DFT results

PET-OMat-S (machine-learned potential) gives InFeGaF₆ (#5) (remark: without LO-TO splitting) a highest-frequency Γ mode without LO–TO splitting of 468 cm^-1.